Simulation summary

rhombohedral Hf₁₂TiN₇ (space group R3̄, #148), interstitial P
functional: r2SCAN
binding energy of one added P atom: 1.33 eV
volume that one added P atom takes up: 15.0 Å³
change of the cell's net moment with one P atom added: 0.00 μB

monoclinic ordered W₀.₆₈₇₅Mo₀.₃₁₂₅ (space group Pm, #6), interstitial P
functional: r2SCAN
binding energy of one added P atom: -4.63 eV
volume that one added P atom takes up: 18.8 Å³
change of the cell's net moment with one P atom added: 0.00 μB

orthorhombic BiInO₄ (space group Cmmm, #65), interstitial P
functional: r2SCAN
binding energy of one added P atom: 5.87 eV
volume that one added P atom takes up: 34.3 Å³
change of the cell's net moment with one P atom added: 0.00 μB

Co2Al5 (space group P63/mmc), interstitial P
functional: r2SCAN
binding energy of one added P atom: -1.88 eV
volume that one added P atom takes up: 15.9 Å³
change of the cell's net moment with one P atom added: 0.00 μB

Ni5B2 (space group C2/c), interstitial P
functional: r2SCAN
remark: with one B atom pushed out of its site, with the framework broken
binding energy of one added P atom: 0.23 eV

Co7Ge (space group Pmm2), interstitial P
functional: r2SCAN
binding energy of one added P atom: -1.58 eV
volume that one added P atom takes up: 16.3 Å³
change of the cell's net moment with one P atom added: -1.77 μB

monoclinic Hf₅Zr₂N₂ (space group C2/m, #12), interstitial P
functional: r2SCAN
binding energy of one added P atom: 2.06 eV
volume that one added P atom takes up: 17.2 Å³
change of the cell's net moment with one P atom added: 0.00 μB

tetragonal BaNb₇O₉ (space group P4/mmm, #123), interstitial P
functional: r2SCAN
binding energy of one added P atom: -2.15 eV
volume that one added P atom takes up: 19.1 Å³
change of the cell's net moment with one P atom added: 0.44 μB

Zr4C3N (space group R-3m), interstitial P
functional: r2SCAN
remark: with one C atom pushed out of its site
binding energy of one added P atom: -4.56 eV
volume that one added P atom takes up: 17.7 Å³

hexagonal NbSi₂, interstitial P
functional: r2SCAN
remark: sensitive to the k-mesh
binding energy of one added P atom: -2.93 eV

rhombohedral Sc₃Zr₅N₈ (space group R3̄m, #166), interstitial P
functional: r2SCAN
remark: with one N atom pushed out of its site
binding energy of one added P atom: -5.50 eV
volume that one added P atom takes up: 21.6 Å³

Pd4Ge (space group P-1), interstitial P
functional: r2SCAN
binding energy of one added P atom: 0.30 eV
volume that one added P atom takes up: 20.1 Å³
change of the cell's net moment with one P atom added: 0.00 μB

tetragonal Zr₂Si (space group I4/mcm, #140), interstitial P
functional: r2SCAN
binding energy of one added P atom: -0.83 eV
volume that one added P atom takes up: 20.3 Å³
change of the cell's net moment with one P atom added: 0.00 μB

tetragonal Mg₂Pt₆B (space group P4/mmm, #123), interstitial P
functional: r2SCAN
binding energy of one added P atom: 0.94 eV
volume that one added P atom takes up: 27.9 Å³
change of the cell's net moment with one P atom added: 0.00 μB

tetragonal ordered CdTe₀.₅Se₀.₅ (space group P4̄m2, #115), interstitial P
functional: r2SCAN+rVV10
binding energy of one added P atom: -2.18 eV
volume that one added P atom takes up: 27.8 Å³
change of the cell's net moment with one P atom added: 1 μB